First-principles data

crystal	space group	case	method	remark	result
VIrRh4	Cmmm	-	vdW-DF-cx	-	volume 13.6 Å³/atom
InGeO3	P-31m	(10-10) surface, 9.2 Å film	r²SCAN	-	surface energy 1.15 J/m2
LaCo2P2 (100)	P4/nmm	t_film = 8.0 Å	PBEsol	doubtful	density of states within about 0.2 eV of the Fermi level 0.591 states/eV per atom; largest spin moment on one atom 0.000 μB
Fr2PoCl4Br2	I4/mmm	-	HSE06	-	volume 38.0 Å³/atom
InGa2B2P5	R3m	substitutional Ge impurity at the P site (site 5 of 5), 1 out of 15	PBEsol	-	substitution energy 1.25 eV
NiAs-type TiS	-	substitutional Co impurity at the Ti site, 1 out of 18	HSEsol	doubtful: the cells may be in different spin or electronic states, so their differences needn't come from the stated change	net spin moment of the cell 4.922 μB
NbMoSn4	I4/mcm	Al substituting for Sn, 6.25% Al	HSE06	-	density of states within about 0.4 eV of the Fermi level 0.464 states/eV per atom
Ti4O5	I4/m	-	LDA	-	density of states within about 0.4 eV of the Fermi level 0.489 states/eV per atom
Y5GeTe4	-	(001)-oriented film, around 9 angstroms thick, outermost yttrium swapped out for lutetium	r²SCAN	-	work function 3.09 eV
Mg3RhAg2 (110)	P4/mmm	t_film = 11.2 Å	PBEsol	-	surface energy 1.23 J/m2
Au3Ag2Zn2 (001)	C2/m	t_film = 18.9 Å	r²SCAN	-	mean distance to the nearest neighbour 2.683 Å; distance between the film's outermost nuclei 17.65 Å; shortest distance between two atoms 2.588 Å
NbMoIr3Co3	Amm2	-	SOGGA	-	density of states within about 0.4 eV of the Fermi level 0.865 states/eV per atom; spin polarisation near the Fermi level 1.15 %; largest spin moment on one atom 0.479 μB
Hf2NbAg	P4/mmm	(110) surface, 7.1 Å film	HSE06	doubtful: it includes the strain energy of another functional's geometry	surface energy 1.95 J/m2
GdRuSi (100)	P4/nmm	t_film = 6.3 Å	PBEsol	-	surface energy 1.74 J/m2
TaSnSe4	C2/m	-	r2SCAN+D3(BJ)	-	density of states within about 0.2 eV of the Fermi level 0.384 states/eV per atom
La2AsSe (110)	P4/mmm	t_film = 12.1 Å	r2SCAN+SOC	doubtful: it includes the strain energy of another functional's geometry	surface energy 0.59 J/m2
HgGeSe (11-20)	P3m1	t_film = 7.9 Å	r²SCAN	-	theoretical band gap 0.91 eV
Ir2CoPt	R3m	neutral Ir monovacancy (next to 9 Ir and 3 Pt), 36-atom cell, chemical potentials of the pure elements	PBEsol	-	formation energy 1.60 eV
Hf5Mn4Ga	P4/mmm	(110) surface, 6.7 Å film	PBEsol	-	surface energy 2.25 J/m2
AgF2H (11-20)	R-3m	t_film = 9.2 Å	PBEsol	-	electron affinity 4.10 eV
Nb2Cu3Al	P63/mmc	(10-10) surface, 12.8 Å film	HSE12s	doubtful: it includes the strain energy of another functional's geometry	surface energy 2.00 J/m2
ZrCoGe	Cmc2_1	-	HSE06	doubtful: the cell isn't fully relaxed	theoretical band gap 0.00 eV
YScIrZn	F-43m	-	r²SCAN	-	theoretical band gap 0.00 eV
Nb3Au2	I4/mmm	substitutional Ru impurity at the Nb site (next to 2 Au and 12 Nb), 1 out of 15	r2SCAN+SOC	-	density of states within about 0.4 eV of the Fermi level 0.611 states/eV per atom
SrMg6AlIn	P4mm	-	AM05	-	density of states within about 0.4 eV of the Fermi level 0.422 states/eV per atom
AcZnPO	R-3m	neutral native O interstitial, 32-atom cell, chemical potentials of the pure elements	r²SCAN	doubtful	formation energy -2.24 eV
Fe3As (10-10)	P6_3/mmc	t_film = 8.7 Å	PBEsol+SOC	-	work function 4.60 eV
Y5Sc4Rh4 (101)	I4/m	t_film = 11.8 Å	r²SCAN	-	surface energy 1.14 J/m2
ScNbCo2 (110)	P4/mmm	t_film = 6.4 Å	PBEsol+DMFT	-	largest lasting moment of a d shell in the paramagnet 0.359 μB; largest instantaneous moment of a d shell 1.786 μB; mass enhancement of the quasiparticles 1.404
rhombohedral As2Te3	-	substitutional P impurity at the Te site (6-fold site), 1 out of 21	r2SCAN+D3(BJ)	-	lattice constant a 4.012 Å; lattice constant c 29.89 Å; mean distance from the doped site to its 6 nearest neighbours 2.819 Å; change in volume per atom -1.218 %
HfTi4C2N3 (110)	I4mm	t_film = 4.3 Å	PBEsol	-	surface energy 1.76 J/m2
GeSi6C6Sn	Cm	-	HSE06	-	density of states within about 0.4 eV of the Fermi level 0.067 states/eV per atom